Calculated properties

Co2Ni3Pt3 in Pmmm; r2SCAN meta-GGA; states at the Fermi level: 0.83 per eV per atom
Lu2W3O12 in Pbcn; r2SCAN meta-GGA; electrons per atom (filled shells, O 2p): 4.8; band centre from the valence band top (filled shells, O 2p): -1.76 eV
CsRuInH6 in P312; r2SCAN meta-GGA; field gradient Vzz (Cs): -15.5 ×10²¹ V/m²; field gradient's asymmetry (Cs): 0.00; quadrupole coupling size (Cs): 1.28 MHz; highest NQR line (Cs): 0.275 MHz; field gradient Vzz (Ru): -0.107 ×10²¹ V/m²; field gradient's asymmetry (Ru): 0.00
Tb3CeK4S8 in R-3m; r2SCAN+rVV10; distance to the next valence band of its spin: 2.02 eV; distance to the valence top of the other spin: 2.00 eV
Cs2Cd3I8 in Cm; r2SCAN+rVV10; mean Bader basin volume (Cs): 41.0 Å³; mean Bader basin volume (Cd): 22.8 Å³; mean Bader basin volume (I): 52.2 Å³
Pt2Ca2O7 in Fd-3m; r2SCAN meta-GGA; states at Fermi level with spin-orbit coupling: 0.52 per eV per atom; cohesive energy with spin-orbit coupling: 4.74 eV/atom
IrN2 in P21/c; r2SCAN meta-GGA; mean Bader charge (Ir): 1.33 e; mean Bader charge (N): -0.67 e
MgPt3Ga2 in P6/mmm; r2SCAN meta-GGA; absorption of a small sphere in water (400 to 700 nm): 18 μm²/μm³; absorption of a small sphere in water (700 to 1350 nm): 4.3 μm²/μm³